Computed values

Formula & Symmetry & Case & Theory & Remark & Result \\
\hline
IrCoSi2 & P21 & -1.2% uniaxial strain along [001] & MACE-MPA-0 (machine-learned potential) & - & energy relative to the unstrained cell 1.136 meV/atom; uniaxial stress, positive in tension -2.537 GPa \\
MoSSe & - & two-dimensional structure, in-plane uniaxial ε = +0.5%, ⊥ shortest lattice translation & GFN1-xTB (tight binding) & - & energy relative to the unstrained cell 0.189 meV/atom; uniaxial stress, positive in tension 0.373 N/m \\
Na3HfF8 & Cmcm & -3% biaxial strain in the (010) plane & PET-OMAD-S (machine-learned potential) & - & energy relative to the unstrained cell 6.855 meV/atom; mean in-plane stress, positive in tension -2.489 GPa \\
SnGe$_2$SeTe$_2$ & Imm2 & (001) in-plane biaxial strain of +3.6% & PBE & doubtful & energy relative to the unstrained cell 18.99 meV/atom \\
cobalt aluminide & P2$_1$3 & +3.6% shear, axes [110] and [001] & EAM (force field) & - & energy relative to the unstrained cell 3.381 meV/atom; shear stress 2.716 GPa \\
Co$_5$NbTa$_2$Ti$_2$ & P4/mmm & (110) in-plane biaxial strain of +1.5% & PBEsol & doubtful & energy relative to the unstrained cell 2.606 meV/atom \\
Ga$_4$MgCdO$_8$ & F-43m & +2% biaxial strain in (001), no Poisson relaxation & PBEsol & - & energy relative to the unstrained cell 9.134 meV/atom; mean in-plane stress, positive in tension 6.752 GPa \\
VGaMg$_2$P$_4$ & I-4 & (100) in-plane biaxial strain of +2% & r2SCAN+D3(BJ)-ATM & - & energy relative to the unstrained cell 3.968 meV/atom; mean in-plane stress, positive in tension 1.462 GPa \\
Mo3WS8 & Pmm2 & -1.6% biaxial strain in the (010) plane & CHGNet 0.3.0+D3(BJ) (machine-learned potential) & - & energy relative to the unstrained cell 6.399 meV/atom; mean in-plane stress, positive in tension -3.561 GPa \\
Sn2GeSi5 & Cm & +2% uniaxial strain along [100], other dimensions held & GFN1-xTB (tight binding) & - & energy relative to the unstrained cell 3.571 meV/atom; uniaxial stress, positive in tension 2.326 GPa \\
Zn$_2$CdMg$_3$O$_6$ & Cm & (001) in-plane biaxial strain of +1% & PBEsol & - & energy relative to the unstrained cell 0.996 meV/atom; mean in-plane stress, positive in tension 1.306 GPa \\
HfZrTi2O8 & C222 & +1% biaxial strain in the (100) plane & vdW-DF & - & energy relative to the unstrained cell 1.535 meV/atom; mean in-plane stress, positive in tension 1.842 GPa \\
Ti$_2$CaSrO$_6$ & I-42m & (001) in-plane biaxial strain of +0.8% & PBEsol & - & energy relative to the unstrained cell 1.244 meV/atom; mean in-plane stress, positive in tension 2.475 GPa \\
ordered HfS$_{1.2}$Se$_{0.8}$ & P3m1 & +2% biaxial strain in (0001), no Poisson relaxation & PBE+D3(BJ) & - & energy relative to the unstrained cell 7.670 meV/atom; mean in-plane stress, positive in tension 2.982 GPa \\
AlInSc$_3$N$_5$ & Cm & (100) in-plane biaxial strain of +2.4% & r2SCAN & doubtful & energy relative to the unstrained cell 16.61 meV/atom \\
hexagonal ditantalum nitride & P-31m & -1.2% uniaxial deformation along [0001] & PBE & doubtful & energy relative to the unstrained cell 1.852 meV/atom \\
calcite-type AlBO3 & R-3c & +3% biaxial strain in the (0001) plane & vdW-DF-C09 & - & energy relative to the unstrained cell 25.07 meV/atom; mean in-plane stress, positive in tension 15.75 GPa \\
skutterudite cobalt triarsenide & - & +3% shear, axes [001] and [110] & MACE-MPA-0 (machine-learned potential) & - & energy relative to the unstrained cell 3.180 meV/atom; shear stress 1.906 GPa \\
ordered Mg$_{0.5}$Hg$_{0.5}$S & R3m & (0001) in-plane biaxial strain of -1.5% & LDA & - & energy relative to the unstrained cell 3.589 meV/atom; mean in-plane stress, positive in tension -1.547 GPa \\
KNaH2Te2 & Pm & +1.2% uniaxial strain along [010] & PET-MAD-S 1.6 (machine-learned potential) & - & energy relative to the unstrained cell 0.129 meV/atom; uniaxial stress, positive in tension 0.142 GPa \\
aluminum antimonide & - & (001) in-plane biaxial strain of +0.8% & PBE & doubtful: it includes the strain energy of another functional's geometry & energy relative to the unstrained cell -1.459 meV/atom \\
wurtzite cadmium sulfide & P6$_3$mc & -1.6% uniaxial deformation along [11-20] & PBEsol & - & energy relative to the unstrained cell 1.107 meV/atom; uniaxial stress, positive in tension -0.801 GPa \\
tungsten ditelluride & - & two-dimensional structure, -1.5% in-plane biaxial strain & SevenNet-0 (machine-learned potential) & - & energy relative to the unstrained cell 5.760 meV/atom; mean in-plane stress, positive in tension -1.736 N/m \\
Ge5Si3 & Cm & +1% biaxial strain in the (001) plane & PBEsol & - & energy relative to the unstrained cell 2.134 meV/atom; mean in-plane stress, positive in tension 1.559 GPa \\